DFT results

| compound | space group | theory | ΔH_mix relative to CsBrF2 (P63/mmc) and CsBrCl2 (P63/mmc) [meV atom⁻¹] |
|---|---|---|---|
| Cs2Br2ClF3 | P3m1 | DFT (r2SCAN) | 6.270 |